Simulation summary

Crystal; Symmetry; System; Theory; Workfunction [eV]; expt.
cubic AgTe3; Im-3m; (110) facet, a half-occupied layer of Te termination above AgTe; r2SCAN+rVV10; 4.8; -
tetragonal La4SnBi2; I-42d; (110) facet, a half-occupied layer of Sn termination above La; r2SCAN+rVV10; 3.4; -
orthorhombic Mo2CoB2; Immm; (001) facet, a half-occupied layer of Mo termination above Mo; r2SCAN; 4.6; -
orthorhombic BaMg5Ag2; Immm; (011) facet, Mg termination above Ag; r2SCAN; 3.5; -
MgCu2-type SrAl2; Fd-3m; (100) surface, ending in Sr over 2 Al; r2SCAN; 2.2; -
orthorhombic BaO3; Aea2; (011) facet, a half-occupied layer of O termination above a half-occupied layer of Ba and O; r2SCAN; 4.1; -
hexagonal SrNi3Ge2; P63/mmc; (10-10) facet, SrNi termination above NiGe; r2SCAN; 2.8; -
monoclinic Rh7Bi4S4; C2/m; (20-1) facet, Bi termination above Bi and RhS2; r2SCAN; 4.6; -
orthorhombic Y4PtGa3; Imm2; (101) facet, Y termination above Ga, Y and Ga; r2SCAN; 2.9; -
tetragonal Sc2Rh4InAl; P4/mmm; (100) facet, ScRh2In termination above ScRh2Al; r2SCAN; 4.1; -
Ta5B2P; I4/mcm; (110) surface, ending in half a plane of Ta over B; r2SCAN; 4.0; -
ZnGeAsP; R3m; (10-11) surface, ending in half a plane of Ge over As; r2SCAN; 4.5; -
orthorhombic Mg5In3; Fmmm; (110) facet, Mg5In3 termination above Mg5In3; r2SCAN; 3.8; -
monoclinic V5Te8; C2/m; (001) facet, Te termination above Te and 2 V; r2SCAN+rVV10; 5.4; -
hexagonal YbAgSi; P-62m; (11-21) facet, 2 Si termination above 2 Yb; r2SCAN; 4.0; -
SrCoZn2Ga; P4/mmm; (100) surface, ending in half a plane of SrZn over CoZnGa; r2SCAN; 3.0; -
orthorhombic CuSe; -; (010) facet, Cu termination above a half-occupied layer of Se, 2 Cu and 2 Se; r2SCAN; 5.0; -
trigonal Hf2NbC3; P-3m1; (10-12) facet, Hf2NbC3 termination above Hf2NbC3; r2SCAN; 3.6; -
Sr3Au2; R-3; (10-11) surface, ending in Au over Sr; r2SCAN; 2.7; -
monoclinic Ba3Pd2Sb4; C2/m; (010) facet, Ba3Pd2Sb4 termination above Ba3Pd2Sb4; r2SCAN+rVV10; 3.5; -
tetragonal Sr3YMg4; P4/mmm; (101) facet, Mg termination above Sr and Mg; r2SCAN; 3.0; -
tetragonal Fe2B; I4/mcm; (110) surface, ending in 2 Fe over Fe; r2SCAN; 4.4; Fe2B (I4/mcm): work function = 3.3 eV
orthorhombic YTi4N6; Cmcm; (001) facet, YN termination above N; r2SCAN; 2.0; -
rhombohedral MnCo2Al4; R-3m; (0001) facet, Al termination above Co; r2SCAN; 4.1; -